rev-vdW-DF2 on r2SCAN+rVV10 geometries gives one O atom on free-standing monolayer 1H-WSe2 with one Se vacancy in the upper face (remark: r2SCAN+rVV10 missed the one such barrier measured; a lower site may be missing; the highest hop lies on one face, not in the crossing; partly strain, at r2SCAN+rVV10's lattice constant) a top-to-bottom penetration barrier from the landing site of 6.20 eV and a penetration barrier from the landing site, approaching from below of 1.27 eV.
rev-vdW-DF2 on r2SCAN+rVV10 geometries predicts that atomic carbon (one atom) on a pristine freestanding monolayer h-BN nanosheet (remark: r2SCAN+rVV10 missed the one such barrier measured; bonds of the sheet break open; a trap on the path costs more to leave; the atom probably desorbs more easily than it passes; assumes that the spin changes freely; partly strain, at r2SCAN+rVV10's lattice constant) has a permeation barrier across the sheet relative to the landing site of 1.61 eV.
r2SCAN+rVV10 gives Sn single atom + V_Te(top) in free-standing 1H-MoTe2 monolayer (remark: not checked against measurements; assumes that the spin changes freely) an E_a for penetration of the sheet from above, from the landing site of 4.43 eV and an energy barrier for penetration through the sheet from below, measured from the landing site of 1.97 eV.
HSE06+rVV10 on r2SCAN+rVV10 geometries predicts that lone magnesium adatom on suspended monolayer 1H-MoTe2 with one oxygen dopant replacing an Te atom of the upper face (remark: not checked against measurements) has an E_a for penetration of the sheet from above, from the landing site of 2.47 eV and an energy barrier for penetration through the sheet from below, measured from the landing site of 1.50 eV.
r2SCAN+rVV10 predicts that a single N atom on freestanding graphene with a pore formed by removing one C₆ ring and replacing the 6 edge atoms with O (remark: r2SCAN+rVV10 missed the one such barrier measured; bonds of the sheet break open; only between two bound sites, not for getting free; leaving the opening costs more) has a permeation barrier across the sheet relative to the landing site of 0.44 eV and an energy barrier for crossing the sheet from the most stable site of 1.46 eV.
r2SCAN+rVV10 gives Zr adatom on a free-standing 1T-PtSe2 monolayer with a nearest-neighbour Se divacancy across the layer, one vacancy in the top and one in the bottom face (remark: not checked against measurements; may not be converged; assumes that the spin changes freely; leaving the opening costs more) a through-sheet diffusion barrier from where the atom lands of 0.86 eV.
HSE06-D3(BJ) on r2SCAN+rVV10 geometries gives one S atom on free-standing monolayer 1H-MoS2 with O in place of one S of the upper face (remark: r2SCAN+rVV10 missed the one such barrier measured; bonds of the sheet break open; the guest pulls one of the sheet's atoms from its place; the atom probably desorbs more easily than it passes; changing places with one of the sheet's atoms may be far easier; partly strain, at r2SCAN+rVV10's lattice constant) a top-to-bottom penetration barrier from the landing site of 5.26 eV and a penetration barrier from the landing site, approaching from below of 5.27 eV.
RPBE on r2SCAN+rVV10 geometries gives one Nb atom on freestanding single-layer graphene hosting a DV(555-777) defect (remark: not checked against measurements) a through-sheet diffusion barrier from where the atom lands of 3.30 eV.